Computed values

Task: estimate the r2SCAN result for Pd in an interstitial position in ordered Ga0.25Al0.75P (P-43m) (an ordered alloy).
Answer: Bader charge of the Pd atom (defect charge +1) -0.30 e and Bader charge of the Pd atom (defect charge 0) -0.52 e